Computed values

We ran r2SCAN+rVV10 on ZrTiTe6 (Pm) and found that its net magnetization is 0.00 μ_B/atom.
We ran VASP (rev-vdW-DF2) on SiO2-LAU at T = 365 K and p = 4 bar (pure xenon gas) and found that its intracrystalline diffusion barrier is 9.73 RT and its log₁₀ of Henry's constant K_H in mmol/(g·bar) is 1.10.
We ran r²SCAN on Cu2ZnSiS4 (Pc) and found that its net magnetization is 0.00 μ_B/atom.
When LiScC (P4/nmm) is calculated with r²SCAN, the E_form is -0.23 eV/atom.
When BaBeCrP2 (I-4m2, No. 119) is calculated with r²SCAN, the atomic volume is 19.7 Å^3/atom.
When SrAg2Si2 (I4/mmm) is calculated with GGA-PBE, the E_form is -0.30 eV/atom.
When the (1 1 0) surface of Sn3Th4 (I-43d, No. 220) is calculated with GGA-PBE, the specific surface energy is 1.17 J m⁻².
When interstitial H in LaCoGe3 (I4mm) is calculated with r²SCAN, the binding energy for single-H insertion is -0.40 eV, the relaxation volume Ω_rel of an interstitial hydrogen atom is 3.4 Å³ and the ΔM_tot of the cell on adding one H atom is 0.00 μB.